First-principles data

When an O atom (bonded to 3 In and 1 Zn; 3.78 Å from the defect) at interstitial H (charge -1; as a hydroxyl; nearest metals Zn at 2.4 Å, Zn at 2.5 Å, In at 2.5 Å, In at 2.6 Å and In at 2.7 Å) in a-InZnO (In:Zn = 1:1) is calculated with HSE06 on r²SCAN geometries (remark: such values missed their lab check; a learned potential made the glass; it may ionize in a larger cell; metals trap two of the electrons, and in HSE06 such forms are almost never as stable as charge +1; includes a lasting rearrangement of the glass), the ¹⁷O quadrupole coupling C_Q (eQV_zz/h) is 2.04 MHz.
We ran HSE06 on r²SCAN geometries on an O atom (bonded to 2 In and 2 Zn at 1.95 to 2.21 Å) in non-crystalline In–Ga–Zn oxide with [In]:[Ga]:[Zn] = 2:1:1 (defect-free, quenched sample 5) (remark: such values missed their lab check; a learned potential made the glass) and found that its ¹⁷O quadrupole coupling C_Q (eQV_zz/h) is 1.04 MHz.
When an O atom (bonded to 4 Zn at 1.92 to 2.02 Å) in a-InZnO (In:Zn = 1:3) (defect-free, quenched sample 1) is calculated with DFT (r2SCAN) (remark: such values missed their lab check; a learned potential made the glass), the ¹⁷O quadrupole coupling C_Q (eQV_zz/h) is 2.10 MHz and the quadrupole asymmetry parameter η is 0.67.
When an O atom (bonded to 1 In and 2 Zn at 1.86 to 2.11 Å) in underdense amorphous InGaZnO4 of density 5.24 g/cm³ (defect-free, quenched sample 3) is calculated with DFT (r2SCAN) (remark: such values missed their lab check; a learned potential made the glass), the ¹⁷O quadrupole coupling C_Q (eQV_zz/h) is 3.57 MHz and the quadrupole asymmetry parameter η is 0.67.
We ran HSE06 on r²SCAN geometries on an O atom (bonded to 1 Ga and 3 Zn; 3.17 Å from the defect) at interstitial H (charge -1; as H on metal; nearest metals Zn at 1.7 Å, In at 2.0 Å, Zn at 2.4 Å, Zn at 3.1 Å and Ga at 3.3 Å) in amorphous In-Ga-Zn oxide (In:Ga:Zn = 1:1:4) (remark: such values missed their lab check; a learned potential made the glass; usually not the lowest form at this charge) and found that its ¹⁷O quadrupole coupling C_Q (eQV_zz/h) is 2.44 MHz.
When an O atom (bonded to 1 In and 3 Ga at 1.90 to 2.36 Å) in non-crystalline In–Ga–Zn oxide with [In]:[Ga]:[Zn] = 4:2:3 (defect-free, quenched sample 3) is calculated with r²SCAN with semicore states (remark: such values missed their lab check; a learned potential made the glass), the ¹⁷O quadrupole coupling C_Q (eQV_zz/h) is -2.39 MHz.
We ran LAK on r²SCAN geometries on an O atom (bonded to 2 In and 1 Ga at 1.84 to 2.19 Å) in non-crystalline In–Ga–Zn oxide with [In]:[Ga]:[Zn] = 1:3:2 (defect-free, quenched sample 4) (remark: such values missed their lab check; a learned potential made the glass) and found that its ¹⁷O quadrupole coupling C_Q (eQV_zz/h) is 4.65 MHz.
We ran HSE06 on r²SCAN geometries on an O atom (bonded to 2 In, 1 Ga and 1 Zn; 2.81 Å from the defect) at an O vacancy (charge 0; the missing O was bonded to 3 Ga; nearest metals Ga at 1.5 Å, Ga at 1.7 Å, Ga at 2.6 Å, Ga at 3.4 Å and Zn at 3.4 Å) in non-crystalline In–Ga–Zn oxide with [In]:[Ga]:[Zn] = 1:2:1 (remark: such values missed their lab check; a learned potential made the glass; the sign means little, as η is near 1) and found that its ¹⁷O quadrupole coupling C_Q (eQV_zz/h) is 3.51 MHz.
We ran HSE06 on r²SCAN geometries on an O atom (bonded to 1 In, 1 Ga and 2 Zn; to 2 In and 2 Zn without the defect; 2.79 Å from the defect) at an O vacancy (charge +2; the missing O was bonded to 1 In and 2 Zn; nearest metals Zn at 2.2 Å, Zn at 2.3 Å, In at 2.4 Å, Zn at 3.1 Å and In at 3.1 Å) in non-crystalline In–Ga–Zn oxide with [In]:[Ga]:[Zn] = 2:1:3 (remark: such values missed their lab check; a learned potential made the glass) and found that its ¹⁷O quadrupole coupling C_Q (eQV_zz/h) is -2.76 MHz.
We ran HSE06 on r²SCAN geometries on an O atom (bonded to 2 In and 1 Zn; to 2 In and 2 Zn without the defect; 1.77 Å from the defect) at interstitial H (charge -1; as a hydroxyl; nearest metals Zn at 2.6 Å, In at 2.8 Å, In at 2.9 Å, In at 3.1 Å and In at 3.1 Å) in non-crystalline In–Ga–Zn oxide with [In]:[Ga]:[Zn] = 5:1:3 (remark: such values missed their lab check; a learned potential made the glass; metals trap two of the electrons, and in HSE06 such forms are almost never as stable as charge +1; includes a lasting rearrangement of the glass) and found that its ¹⁷O quadrupole coupling C_Q (eQV_zz/h) is 3.70 MHz.
We ran HSE06 on r²SCAN geometries on an O atom (bonded to 1 In and 2 Ga; 3.19 Å from the defect) at an O vacancy (charge +2; the missing O was bonded to 2 In and 1 Ga; nearest metals In at 2.0 Å, In at 2.4 Å, Ga at 2.6 Å, Ga at 3.0 Å and Ga at 3.4 Å) in non-crystalline In–Ga–Zn oxide with [In]:[Ga]:[Zn] = 3:2:1 (remark: such values missed their lab check; a learned potential made the glass) and found that its ¹⁷O quadrupole coupling C_Q (eQV_zz/h) is 5.84 MHz.
We ran DFT (r2SCAN) on an O atom (bonded to 4 Zn; 3.41 Å from the defect) at an O vacancy holding two H (charge +2; as one H on metal and a hydroxyl; the missing O was bonded to 3 In; nearest metals In at 2.1 Å, In at 2.2 Å, In at 2.9 Å, Zn at 3.5 Å and In at 3.6 Å) in amorphous In-Zn oxide (In:Zn = 1:5) (remark: such values missed their lab check; a learned potential made the glass) and found that its ¹⁷O quadrupole coupling C_Q (eQV_zz/h) is -1.29 MHz and its quadrupole asymmetry parameter η is 0.59.